{"formula": "ordered LiNi2As1.5P0.5", "sg": "Amm2", "xc": "DFT-LDA", "DOS within ~0.4 eV of EF [states/eV per atom]": 0.548}